Calculated properties

Q: What does r2SCAN give for an O vacancy near the SiO<sub>2</sub>/Si<sub>0.5</sub>Ge<sub>0.5</sub>(001) interface, with Si<sub>0.5</sub>Ge<sub>0.5</sub> strained to Si (within amorphous SiO<sub>2</sub> at 2.7 Å from interface 1, bonded neighbors of site: 2 Si, E<sub>F</sub> − E<sub>V</sub>(Si<sub>0.5</sub>Ge<sub>0.5</sub>) = 0, vs. molecular O<sub>2</sub>) (remark: one site in one model; not checked against measurements)?
A: The ΔH<sub>f</sub> (q = +1) is 8.78 eV and the ΔH<sub>f</sub> (q = 0) is 5.61 eV.

Task: estimate the HSE06-D3(BJ)//r2SCAN+rVV10 result for the reaction Mg* + SiF4(g) → [1 Si in Mg's place, with 2 F adsorbed]* + MgF2(g) at a top Mg atom (originally bonded to 5 O) on MgO (100) surface, no adsorbates (1.41 nm^2 surface supercell) (remark: not checked against measurements).
Answer: reaction energy ΔE of the surface conversion 2.48 eV

Task: estimate the PBEsol result for silver subfluoride (Ag<sub>2</sub>F) in P-3m1 (cell and coordinates from the r²SCAN meta-GGA).
Answer: a-axis ρ₀λ figure of merit in the constant-mean-free-path approximation 17.2 ×10⁻¹⁶ Ω m², ρλ along the c axis at constant λ 73.0 ×10⁻¹⁶ Ω m² and ρλ product (constant mean free path, from the direction-averaged conductivity) 23.1 ×10⁻¹⁶ Ω m²

Q: What does scalar-relativistic r2SCAN give for a free pair of neutral xenon and thallium atoms (lowest-energy state found, μ > 0 for Tl(δ+) polarity)?
A: The μ at 0.4 Å separation is -1.80 D, the μ at 0.45 Å separation is 0.32 D, the μ at 0.5 Å separation is 0.21 D, the μ at 0.6 Å separation is -1.75 D, the μ at 0.7 Å separation is -0.60 D and the μ at 0.8 Å separation is 1.73 D.